DFT results

Task: estimate the HSE06 + spin-orbit coupling result for the Ge₀.₈₇₅Sn₀.₁₂₅–Si₀.₉₆₈₇₅Sn₀.₀₃₁₂₅ heterointerface, coherently strained to (110)-oriented Si₀.₃₇₅Ge₀.₆₂₅.
Answer: valence band offset of Ge₀.₈₇₅Sn₀.₁₂₅ with respect to Si₀.₉₆₈₇₅Sn₀.₀₃₁₂₅ 0.962 eV, calculated Eg(Ge₀.₈₇₅Sn₀.₁₂₅) 0.127 eV and calculated Eg(Si₀.₉₆₈₇₅Sn₀.₀₃₁₂₅) 0.927 eV

Q: What does HSE06 + spin-orbit coupling give for the Al₀.₃₇₅Ga₀.₆₂₅N–In₀.₁₂₅Ga₀.₈₇₅N heterointerface, coherently strained to (0001)-oriented Al₀.₀₆₂₅Ga₀.₉₃₇₅N (remark: this method failed a lab check: barrier for holes)?
A: The valence band offset of Al₀.₃₇₅Ga₀.₆₂₅N with respect to In₀.₁₂₅Ga₀.₈₇₅N is -0.405 eV.

Task: estimate the HSE06 + spin-orbit coupling result for the InP–Ge₀.₈₇₅Sn₀.₁₂₅ heterointerface, coherently strained to (110)-oriented In₀.₇₅Ga₀.₂₅P.
Answer: valence band offset of InP with respect to Ge₀.₈₇₅Sn₀.₁₂₅ -0.958 eV, calculated Eg(InP) 1.43 eV and calculated Eg(Ge₀.₈₇₅Sn₀.₁₂₅) 0.225 eV

Task: estimate the a dielectric-dependent hybrid + spin-orbit coupling result for the β-Al₀.₂₅Ga₁.₇₅O₃–β-Al₀.₅In₀.₂₅Ga₁.₂₅O₃ heterointerface, coherently strained to (010)-oriented β-Ga₂O₃ (remark: this method failed a lab check: barrier for holes).
Answer: valence band offset of β-Al₀.₂₅Ga₁.₇₅O₃ with respect to β-Al₀.₅In₀.₂₅Ga₁.₂₅O₃ -0.0689 eV

Q: What does HSE06 + spin-orbit coupling give for the CdSe₀.₃₁₂₅Te₀.₆₈₇₅–AlSb heterointerface, coherently strained to (110)-oriented CdSe₀.₆₈₇₅Te₀.₃₁₂₅?
A: The valence band offset of CdSe₀.₃₁₂₅Te₀.₆₈₇₅ with respect to AlSb is -0.495 eV, the calculated Eg(CdSe₀.₃₁₂₅Te₀.₆₈₇₅) is 1.10 eV and the calculated Eg(AlSb) is 1.49 eV.

Task: estimate the HSE06 + spin-orbit coupling result for Ge/Zn0.4375Cd0.5625S on GaAs(110).
Answer: valence band offset of Ge with respect to Zn₀.₄₃₇₅Cd₀.₅₆₂₅S 2.03 eV, calculated Eg(Ge) 0.711 eV and calculated Eg(Zn₀.₄₃₇₅Cd₀.₅₆₂₅S) 2.49 eV

Task: estimate the HSE06 + spin-orbit coupling result for the MgSe–AlP₀.₃₇₅Sb₀.₆₂₅ heterointerface, coherently strained to (110)-oriented AlAs₀.₆₂₅Sb₀.₃₇₅.
Answer: valence band offset of MgSe with respect to AlP₀.₃₇₅Sb₀.₆₂₅ -2.16 eV, calculated Eg(MgSe) 3.54 eV and calculated Eg(AlP₀.₃₇₅Sb₀.₆₂₅) 1.31 eV

Q: What does a dielectric-dependent hybrid + spin-orbit coupling give for the AgTaO₃–K₀.₅Na₀.₅SbO₃ heterointerface, coherently strained to (001)-oriented SrZr₀.₂₅Ti₀.₇₅O₃?
A: The valence band offset of AgTaO₃ with respect to K₀.₅Na₀.₅SbO₃ is 0.978 eV, the calculated Eg(AgTaO₃) is 3.28 eV and the calculated Eg(K₀.₅Na₀.₅SbO₃) is 2.21 eV.